formula; symmetry; functional; result
monoclinic cadmium palladium plutonium oxide Cd₂PdPuO₆; C2/m; r²SCAN shifted to the HSE06 gap; "calculated absorption onset relative to the band gap 0.03 eV; lowest photon energy with direct absorption coefficient α_dir ≥ 10 μm⁻¹ 2.20 eV; ideal solar cell efficiency for a 0.5 μm thick absorber with direct absorption only 21.4 %"
Sb8Se9S3; P-1; r²SCAN+rVV10 shifted to the HSE06 gap; "calculated absorption onset relative to the band gap 0.16 eV; lowest photon energy with direct absorption coefficient α_dir ≥ 10 μm⁻¹ 1.98 eV; α_direct at λ = 589 nm 15 per μm; ideal solar cell efficiency for a 0.5 μm thick absorber with direct absorption only 26.8 %"
monoclinic barium silver selenide BaAg₂Se₂; C2/c; r²SCAN+rVV10 shifted to the HSE06 gap; "calculated absorption onset relative to the band gap 0.33 eV; lowest photon energy with direct absorption coefficient α_dir ≥ 10 μm⁻¹ 2.92 eV; α_direct at λ = 589 nm 0.41 per μm; ideal solar cell efficiency for a 0.5 μm thick absorber with direct absorption only 15.6 %"
monoclinic silver rhodium titanium sulfide Ag₂Rh₂TiS₆; C2/m; r²SCAN shifted to the HSE06 gap; "calculated absorption onset relative to the band gap 0.52 eV; lowest photon energy with direct absorption coefficient α_dir ≥ 10 μm⁻¹ 1.89 eV; α_direct at λ = 589 nm 37 per μm; ideal solar cell efficiency for a 0.5 μm thick absorber with direct absorption only 18.5 %"